First-principles data

- Hf2In2C (R-3m): DFT (r2SCAN) interband contribution to ε_2 at 0.5 eV 23, interband contribution to ε_2 at 0.75 eV 28, interband contribution to ε_2 at 1 eV 17, interband contribution to ε_2 at 1.25 eV 12, interband contribution to ε_2 at 1.5 eV 17, interband contribution to ε_2 at 2 eV 19
- PtAu2 (R-3m): DFT (r2SCAN) interband contribution to ε_2 at 3 eV 9.2, interband contribution to ε_2 at 5 eV 5.1
- ordered LaTe0.25Se0.25S0.5 (P2/m): r2SCAN+rVV10 interband contribution to ε_2 at 3 eV 3.3, interband contribution to ε_2 at 5 eV 7.1
- Y2CuSi3 (Imm2): DFT (r2SCAN) interband contribution to ε_2 at 3 eV 14, interband contribution to ε_2 at 5 eV 11